Formula, System, Functional, Remark, Electron affinity measured from the bulk EC to the mean of the two surface vacuum levels [eV]
freestanding (010)-oriented monoclinic HfO2 (P21/c) thin film with a thickness of 6 cation layers, "under +3% biaxial strain, clean surfaces", HSE06 on r2SCAN+rVV10 geometries, not checked against measurements; the k-mesh can miss a band edge, 3.22
freestanding (111)-oriented monoclinic ZrO2 (P21/c) thin film with a thickness of 5 cation layers, "49 Å² surface cell, 4 × (one O swapped for 2 F) on each of the top and bottom faces", r2SCAN+rVV10, not checked against measurements; the k-mesh can miss a band edge, 5.63